Computed values

According to r2SCAN+U, Rb4Fe2O5 (#15) has a root-mean-square displacement of oxygen atoms along a at 298 K of 0.146 Å, an rms displacement of O along the b axis at 298 K of 0.137 Å and a u_rms,∥c(O, 298 K) of 0.144 Å.

At the HSE06+SOC level, Li3RhH4 (#63) shows an intrinsic carrier concentration n_i at T = 600 K of 1.2e+16 cm^-3 and an intrinsic carrier concentration n_i at T = 900 K of 5.3e+17 cm^-3.

According to DFT-r2SCAN, KSmP2S6 (#4) has a root-mean-square displacement of phosphorus atoms along a at 298 K of 0.107 Å, an rms displacement of P along the b axis at 298 K of 0.102 Å, a u_rms,∥c(P, 298 K) of 0.116 Å, a root-mean-square displacement of sulfur atoms along a at 298 K of 0.125 Å, an rms displacement of S along the b axis at 298 K of 0.125 Å and a u_rms,∥c(S, 298 K) of 0.131 Å.

At the DFT-r2SCAN level, Ba2Cu3VS6 (#15) shows a phonon free energy at 50 K of 33 meV/atom, a phonon free energy at 100 K of 28 meV/atom, a phonon free energy at 200 K of 6 meV/atom, a phonon free energy at 298 K of -26 meV/atom, a phonon free energy at 600 K of -167 meV/atom and a phonon free energy at 1000 K of -413 meV/atom.